{"compound": "hexagonal N2 Nb1 Y1", "space_group": "P6_3/mmc", "method": "r2SCAN", "a-axis length [Å]": 3.188, "cell parameter along the c axis [Å]": 11.06}
{"compound": "monoclinic Mg3 N4 Sn1 Sr1", "space_group": "Cm", "system": "neutral vacancy on the N sublattice (V_N) (site 3 of 4), calculated in a cell of 27 atoms", "method": "PBEsol+D3(BJ)", "calculated largest spacing between adjacent energy levels near the Fermi level [eV]": 0.894, "calculated energy of the lowest unoccupied state relative to the highest occupied state [eV]": 0.000}
{"compound": "trigonal Ag1 In2 Ni2", "space_group": "P-3m1", "method": "HISS", "calculated E_gap [eV]": 0.0}
{"compound": "orthorhombic B1 Ni1 Ta1 (001) surface", "space_group": "Cmcm", "system": "9.1 Å thick", "method": "r2SCAN+rVV10", "remark": "doubtful", "density of states within about 0.2 eV of the Fermi energy [states/eV per atom]": 0.597}
{"compound": "rhombohedral lead metastannate (PbSnO3)", "space_group": "R-3", "system": "(11-20) facet, 10.9 Å thick", "method": "HSE12s+SOC", "valence band maximum below the vacuum level [eV]": 7.1}
{"compound": "monoclinic Co1 Ni2 Rh1 Ru2", "space_group": "Cm", "method": "PBEsol", "remark": "doubtful: it relaxed to a cell whose proportions differ from the given one's by over 8%", "density of states within about 0.4 eV of the Fermi energy [states/eV per atom]": 1.436, "spin polarisation of the electronic states near the Fermi level [%]": -7.22, "max. atomic spin moment ms [μB]": 1.363, "mixing energy relative to RhCo3Ni2 and RhRu3Ni2 in the Amm2 structure [meV per atom]": 25.61}
{"compound": "rock-salt BaO", "space_group": "Fm-3m", "system": "As substituting for O, 1 in 16", "method": "HSE06", "remark": "doubtful: it includes the strain energy of another functional's geometry", "substitutional energy [eV]": 6.0}
{"compound": "monoclinic S2 Sc6 Se1 Te3", "space_group": "C2/m", "method": "r2SCAN", "shortest interatomic distance d_min [Å]": 2.571}
{"compound": "rhombohedral Ba1 Ni4 O8", "space_group": "R-3m", "system": "Sn atom occupying a Ni lattice site (Sn_Ni) (site 1 of 2), substitution level 1/8", "method": "HSE06", "remark": "doubtful: it includes the strain energy of another functional's geometry", "substitutional energy [eV]": -2.7}
{"compound": "MnRuNiAl", "space_group": "F-43m", "system": "(110) surface, 6.2 Å film", "method": "PBEsol", "density of states within about 0.2 eV of the Fermi energy [states/eV per atom]": 1.008, "spin polarisation of the electronic states near the Fermi level [%]": 18.43, "max. atomic spin moment ms [μB]": 3.319}
{"compound": "Ca2CoCuN2", "space_group": "Pmmm", "method": "HSE06", "calculated largest spacing between adjacent energy levels near the Fermi level [eV]": 1.400, "calculated energy of the lowest unoccupied state relative to the highest occupied state [eV]": 1.400, "max. atomic spin moment ms [μB]": 1.737}
{"compound": "monoclinic Bi2 Fe1 Hf1 O6 (010) surface", "space_group": "P2_1/c", "system": "12.0 Å thick", "method": "HSE06", "surface energy [J m⁻²]": 0.7}
{"compound": "Mg4ZnIn5", "space_group": "P4/mmm", "system": "(110) surface, 8.9 Å film", "method": "LDA", "remark": "doubtful: it includes the strain energy of another functional's geometry", "surface energy [J m⁻²]": 0.7}
{"compound": "Sr5Ta2Sb2O15", "space_group": "P3m1", "method": "r2SCAN", "hole conductivity effective mass (directional harmonic mean) [m_e]": 1.669}
{"compound": "monoclinic monocalcium aluminate (CaAl2O4)", "space_group": "P2_1/m", "system": "Hg atom occupying an Al lattice site (Hg_Al) (site 2 of 2), substitution level 1/16", "method": "TASK", "cell spin magnetic moment [μB]": 1, "max. atomic spin moment ms [μB]": 0.240}
{"compound": "rhombohedral Au1 Mg2 Zn3", "space_group": "R-3m", "system": "Cu atom occupying a Mg lattice site (Cu_Mg), substitution level 1/8", "method": "r2SCAN", "remark": "doubtful", "substitutional energy [eV]": 0.7}
{"compound": "rhombohedral Cu6 Hf1 Zr1 (11-20) surface", "space_group": "R-3", "system": "3.7 Å thick", "method": "r2SCAN", "vacuum work function [eV]": 4.7}
{"compound": "triclinic Hg1 Pb2 Sn3 Te6", "space_group": "P-1", "method": "PBEsol", "density of states within about 0.4 eV of the Fermi energy [states/eV per atom]": 0.320}
{"compound": "Ni2GaGe2", "space_group": "Pmmn", "system": "(010) surface, 8.2 Å film", "method": "PBEsol", "surface energy [J m⁻²]": 0.9}
{"compound": "monoclinic Ba7 O1 Sb4 (001) surface", "space_group": "C2/m", "system": "9.7 Å thick", "method": "PBEsol", "calculated E_gap [eV]": 1.0}
{"compound": "hexagonal Br1 Cl1 Cs1 F1", "space_group": "P6_3mc", "method": "HSE06", "calculated density [g/cm^3]": 2.802, "nearest-neighbor distance averaged over all atoms [Å]": 2.356, "a-axis length [Å]": 5.085, "cell parameter along the c axis [Å]": 14.14, "mean shortest distance from F to any other atom [Å]": 2.069, "mean shortest distance from Cl to any other atom [Å]": 2.283}
{"compound": "tetragonal As1 La1 Pt1 (110) surface", "space_group": "I4_1md", "system": "8.9 Å thick", "method": "r2SCAN", "nearest-neighbor distance averaged over all atoms [Å]": 2.650, "height difference between the highest and lowest nuclei in the film [Å]": 7.558, "shortest interatomic distance d_min [Å]": 2.440}
{"compound": "tetragonal Mg1 Pt2 Sr1 Ti1 (100) surface", "space_group": "I-4m2", "system": "6.4 Å thick", "method": "HSE06", "remark": "doubtful: it includes the strain energy of another functional's geometry", "surface energy [J m⁻²]": 1.1}
{"compound": "Co2 Cu1 Ni2", "system": "film, in (10-10) orientation,, roughly 8 angstroms thick, using the ordered phase's crystallographic axes", "method": "r2SCAN", "density of states within about 0.2 eV of the Fermi energy [states/eV per atom]": 0.836, "spin polarisation of the electronic states near the Fermi level [%]": -64.21, "max. atomic spin moment ms [μB]": 2.113}
{"compound": "orthorhombic strontium hafnate (SrHfO3)", "space_group": "Pnma", "system": "K atom occupying a Sr lattice site (K_Sr), substitution level 1/8", "method": "rev-vdW-DF2", "remark": "doubtful: it includes the strain energy of another functional's geometry", "substitutional energy [eV]": 4.6}
{"compound": "monoclinic O6 Sc3 Zr1", "space_group": "P2_1/m", "system": "neutral vacancy on the O sublattice (V_O) (site 2 of 6), calculated in a cell of 40 atoms", "method": "HSEsol", "remark": "doubtful: the k-points may have missed a band edge, or a crossing of bands", "density of states within about 0.4 eV of the Fermi energy [states/eV per atom]": 0.054}
{"compound": "tetragonal Ga1 Sc2 Sn3 (001) surface", "space_group": "I4_1/amd", "system": "15.1 Å thick", "method": "r2SCAN", "nearest-neighbor distance averaged over all atoms [Å]": 2.960, "height difference between the highest and lowest nuclei in the film [Å]": 13.28, "shortest interatomic distance d_min [Å]": 2.939}
{"compound": "Mg2CuGaSe4", "space_group": "I-42m", "system": "I substituting for Se, 1 in 20", "method": "MACE-MPA-0+D3(BJ) (machine-learned potential)", "substitutional energy [eV]": 0.6}
{"compound": "hexagonal Al1 Cu2 Ti1 (10-10) surface", "space_group": "P6_3/mmc", "system": "3.5 Å thick", "method": "PBEsol", "density of states within about 0.2 eV of the Fermi energy [states/eV per atom]": 1.181}
{"compound": "tetragonal thorium nitride chloride (ThNCl)", "space_group": "P4/nmm", "system": "(100) facet, 12.1 Å thick", "method": "PBEsol", "surface energy [J m⁻²]": 1.0}
{"compound": "monoclinic In1 Pd2 Rh1 Sn2 Y3", "space_group": "Cm", "method": "r2SCAN+rVV10", "density of states within about 0.4 eV of the Fermi energy [states/eV per atom]": 0.486}
{"compound": "tetragonal germanium disulfide (GeS2)", "space_group": "P4_2/nmc", "method": "GW (G0W0@r2SCAN)", "calculated largest spacing between adjacent energy levels near the Fermi level [eV]": 2.771, "calculated energy of the lowest unoccupied state relative to the highest occupied state [eV]": 2.771, "observed": "GeS2 (phase not stated): band gap = 3.4 eV"}